{"formula": "amorphous In-Ga-Zn oxide (In:Ga:Zn = 2:1:1)", "case": "O atom (bonded to 2 In, 1 Ga and 1 Zn; 3.39 Å from the defect) at interstitial H (charge -1; as H on metal; nearest metals Zn at 1.6 Å, In at 1.8 Å, In at 3.2 Å, In at 3.4 Å and Ga at 3.5 Å)", "xc": "r2SCAN", "remark": "not checked against measurements; a learned potential made the glass; usually not the lowest form at this charge; includes a lasting rearrangement of the glass; without the cell's charged background, about 0.2 eV higher per unit of positive charge; with the core hole its sign may differ", "initial-state contribution to the O 1s binding energy shift from the average over O atoms in the defect-free film [eV]": -0.06, "initial-state oxygen 1s core-electron binding energy minus that of the same atom without the defect [eV]": -0.09}
{"formula": "Cl substituting for Al at the coincidence interface of Al-terminated θ-CuAl2(001) with O-terminated α-quartz SiO2(0001)", "case": "substituting for Al 0.1 Å from the interface plane, towards the SiO2, one solute atom per 1.08 nm², matched at 3:5 surface cells, rotated by 15°, SiO2 strained by 3.5% and -0.4%", "xc": "r2SCAN", "remark": "not checked against measurements; an idealized interface, with no sites tried inside the SiO2; the partner has distorted; the solute relaxes over 1 Å off that site", "E_seg relative to a substitutional site in bulk CuAl2 (negative if bound) [eV]": -3.03}
{"formula": "InGaZnO4 in the amorphous state", "case": "O atom (bonded to 2 In and 1 Ga; 3.23 Å from the defect) at an O vacancy holding two H (charge +2; as one H on metal and a hydroxyl; the missing O was bonded to 2 In and 1 Zn; nearest metals In at 2.0 Å, In at 2.3 Å, Zn at 2.7 Å, Ga at 3.4 Å and Ga at 3.6 Å)", "xc": "r2SCAN", "remark": "such values missed their lab check; a learned potential made the glass; the structure isn't a minimum in HSE06", "¹⁷O quadrupole coupling C_Q (eQV_zz/h) [MHz]": 3.74, "EFG asymmetry parameter η": 0.54}
{"formula": "H-covered Ge(001)-2×1", "case": "reaction GaCl3(g) + H* → GaCl2* + HCl(g) (exchange with a surface group; the two bonds swap partners) at a surface Ge atom, 2.56 nm² cell", "xc": "r2SCAN+rVV10", "length of the newly formed Ga-Ge bond in the product [Å]": 2.39}
{"formula": "interface joining the (111) face of fcc copper to the (0001) face of hcp ruthenium", "case": "listed from the bottom up, coherent, strained by up to 3.5%, close-packed rows parallel", "xc": "r2SCAN", "remark": "an idealized interface", "interlayer distance between the lower Cu and the upper Ru [Å]": 2.18, "shortest Cu–Ru distance across the interface between the lower Cu and upper Ru slabs [Å]": 2.65}
{"formula": "P(NH2)2⁻ + NH2 channel of dissociative attachment to P(NH2)3 in the gas phase", "xc": "CCSD(T)//ωB97X-D3(BJ)", "remark": "not checked against measurements", "thermodynamic threshold (T = 0 K) [eV]": 3.15}
{"formula": "α-Al2O3", "case": "hydrogen interstitial (H_{i}), charge +1, C1 symmetry, atom: the defect's H, with 1 O as neighbours", "xc": "r2SCAN", "d(H···O) to the closest acceptor that O–H points towards [Å]": 1.72, "O···O distance to the nearest acceptor that the O–H bond points toward [Å]": 2.58, "∠O–H···O (nearest acceptor faced by O–H) [degrees]": 143}
{"formula": "added Rh atom in a-W4N", "case": "initial guess: largest voids, structure relaxed, mean across sites", "xc": "RPBE on r2SCAN geometries", "remark": "not checked against measurements; a learned potential made the glass", "solution energy relative to bulk Rh [eV]": 0.39}
{"formula": "hydroxylated anatase TiO2 (001) (4.7 terminal OH nm⁻²) loaded with 1.6 HF nm⁻²", "case": "reaction HF(g) → HF(surface, split or whole), A = 1.28 nm² per surface cell", "xc": "rev-vdW-DF2//r2SCAN+rVV10", "remark": "not checked against measurements; a rebuilt layer, which a real surface needn't reach", "mean energy of reaction for building up this coverage from zero [eV]": -1.07, "mean reaction energy between 0.8 nm⁻² and this coverage [eV]": -1.00}
{"formula": "gaseous 1-methoxy-2-methyl-2-propanol (Hmmp)", "case": "C atom (bonded to 2 H, O and C), isolated molecular species", "xc": "PBEsol ΔSCF on r2SCAN+rVV10 geometries", "EB(C 1s) (E_vac = 0, calibrated to one experimental line) [eV]": 291.93, "carbon 1s core-electron binding energy shift (ΔCEBE) from C bonded to 4 H in gaseous CH4 [eV]": 1.09}
{"formula": "α-cristobalite SiO2(101) with 4.9 single Si-OH groups per nm²", "case": "etch step (*O)3Si(OH) + HF(g) + MeOH(g) → (*O)3SiF + CH3OH(g) + H2O(g) (HF replacing OH, with MeOH as the proton's relay), A = 1.63 nm² per surface cell", "xc": "RPBE//r2SCAN+rVV10", "remark": "not checked against measurements", "combined adsorption energy of the two reactant molecules before reaction (negative = exothermic) [eV]": -0.67, "energy change of reaction, separated reactants to products after desorption [eV]": -0.43, "reaction energy to the adsorbed products, referenced to the separated reactants, excluding desorption [eV]": -0.90, "total desorption energy of both gaseous products [eV]": 0.47}
{"formula": "monoclinic HfO2", "sg": "P21/c", "case": "Ir on Hf's site, net spin 1 μB at charge -4 and 0 μB at charge -5, in a metastable form at charge -5", "xc": "r2SCAN", "remark": "one charge is never the lowest (negative U); an unsure charge correction; the host also self-traps holes; such energies were too low in their lab check", "Eem for hole capture at q = -5 (vertical, if radiative) [eV]": 3.16}